scalar-relativistic PBE0 predicts that a neutral P atom interacting with a neutral Ge atom in vacuum (lowest electronic state found, head-on collision, by centre-of-mass energy) (remark: not checked against measurements) has a r_min(E = 1 eV) of 1.617 Å, a r_min(E = 3 eV) of 1.551 Å, a r_min(E = 10 eV) of 1.409 Å, a r_min(E = 30 eV) of 1.204 Å, a r_min(E = 100 eV) of 0.927 Å and a r_min(E = 300 eV) of 0.702 Å.

scalar-relativistic LDA predicts that a neutral Sc atom interacting with a neutral As atom in vacuum (lowest electronic state found, head-on collision, by centre-of-mass energy) (remark: not checked against measurements) has a r_min(E = 1000 eV) of 0.532 Å and a r_min(E = 3000 eV) of 0.3673 Å.

scalar-relativistic Hartree-Fock gives a neutral P atom interacting with a neutral Tc atom in vacuum (lowest electronic state found, head-on collision, by centre-of-mass energy) (remark: not checked against measurements) a r_min(E = 1 eV) of 1.940 Å, a r_min(E = 3 eV) of 1.778 Å, a r_min(E = 10 eV) of 1.533 Å, a r_min(E = 30 eV) of 1.292 Å, a r_min(E = 100 eV) of 1.020 Å and a r_min(E = 300 eV) of 0.778 Å.

scalar-relativistic PBE0 gives an isolated pair of neutral Li and Sb atoms (lowest electronic state found, head-on collision, by centre-of-mass energy) (remark: not checked against measurements) a r_min(E = 1 eV) of 1.841 Å, a r_min(E = 3 eV) of 1.664 Å, a r_min(E = 10 eV) of 1.337 Å, a r_min(E = 30 eV) of 1.036 Å, a r_min(E = 100 eV) of 0.761 Å and a r_min(E = 300 eV) of 0.534 Å.

scalar-relativistic Hartree-Fock predicts that a neutral W atom interacting with a neutral Bi atom in vacuum (lowest electronic state found, head-on collision, by centre-of-mass energy) (remark: not checked against measurements) has a r_min(E = 300 eV) of 1.046 Å, a r_min(E = 1000 eV) of 0.790 Å and a r_min(E = 3000 eV) of 0.594 Å.

scalar-relativistic CCSD(T) predicts that a neutral Fe atom interacting with a neutral La atom in vacuum (lowest electronic state found, head-on collision, by centre-of-mass energy) (remark: not checked against measurements) has a r_min(E = 30 eV) of 1.287 Å, a r_min(E = 100 eV) of 1.060 Å, a r_min(E = 300 eV) of 0.852 Å and a r_min(E = 1000 eV) of 0.624 Å.

scalar-relativistic r2SCAN gives an isolated pair of neutral Cl and Hg atoms (lowest electronic state found, head-on collision, by centre-of-mass energy) (remark: not checked against measurements) a r_min(E = 1000 eV) of 0.615 Å and a r_min(E = 3000 eV) of 0.4308 Å.

scalar-relativistic LDA gives an isolated pair of neutral He and Sr atoms (lowest electronic state found, head-on collision, by centre-of-mass energy) (remark: not checked against measurements) a r_min(E = 1000 eV) of 0.2489 Å and a r_min(E = 3000 eV) of 0.1413 Å.

scalar-relativistic CCSD(T) predicts that a neutral Ir atom interacting with a neutral Bi atom in vacuum (lowest electronic state found, head-on collision, by centre-of-mass energy) (remark: not checked against measurements; lacks spin-orbit coupling, which matters here) has a r_min(E = 1 eV) of 1.968 Å, a r_min(E = 3 eV) of 1.902 Å, a r_min(E = 10 eV) of 1.763 Å, a r_min(E = 30 eV) of 1.573 Å and a r_min(E = 100 eV) of 1.313 Å.

scalar-relativistic LDA predicts that a neutral Ar atom interacting with a neutral Cu atom in vacuum (lowest electronic state found, head-on collision, by centre-of-mass energy) (remark: not checked against measurements) has a r_min(E = 1000 eV) of 0.4998 Å and a r_min(E = 3000 eV) of 0.3327 Å.

scalar-relativistic MP2 predicts that an isolated pair of neutral Nb and Lu atoms (lowest electronic state found, head-on collision, by centre-of-mass energy) (remark: not checked against measurements; less sure, as one determinant describes the pair poorly; far from CCSD(T), as second order isn't enough) has a r_min(E = 3 eV) of 1.736 Å.

scalar-relativistic Hartree-Fock predicts that a neutral Na atom interacting with a neutral Cu atom in vacuum (lowest electronic state found, head-on collision, by centre-of-mass energy) (remark: not checked against measurements) has a r_min(E = 1000 eV) of 0.4262 Å and a r_min(E = 3000 eV) of 0.2813 Å.

scalar-relativistic r2SCAN gives a neutral Sc atom interacting with a neutral Ta atom in vacuum (lowest electronic state found, head-on collision, by centre-of-mass energy) (remark: not checked against measurements) a r_min(E = 300 eV) of 0.837 Å, a r_min(E = 1000 eV) of 0.613 Å and a r_min(E = 3000 eV) of 0.4379 Å.

scalar-relativistic Hartree-Fock predicts that an isolated pair of neutral Rb and Tl atoms (lowest electronic state found, head-on collision, by centre-of-mass energy) (remark: not checked against measurements; lacks spin-orbit coupling, which matters here) has a r_min(E = 1 eV) of 2.711 Å, a r_min(E = 3 eV) of 2.346 Å, a r_min(E = 10 eV) of 1.942 Å, a r_min(E = 30 eV) of 1.591 Å and a r_min(E = 100 eV) of 1.247 Å.

scalar-relativistic ωB97M-V gives an isolated pair of neutral N and I atoms (lowest electronic state found, head-on collision, by centre-of-mass energy) (remark: not checked against measurements) a r_min(E = 1 eV) of 1.568 Å, a r_min(E = 3 eV) of 1.494 Å, a r_min(E = 10 eV) of 1.349 Å, a r_min(E = 30 eV) of 1.166 Å, a r_min(E = 100 eV) of 0.922 Å and a r_min(E = 300 eV) of 0.676 Å.

scalar-relativistic MP2 gives a neutral Kr atom interacting with a neutral Sn atom in vacuum (lowest electronic state found, head-on collision, by centre-of-mass energy) (remark: not checked against measurements) a r_min(E = 1000 eV) of 0.681 Å and a r_min(E = 3000 eV) of 0.4786 Å.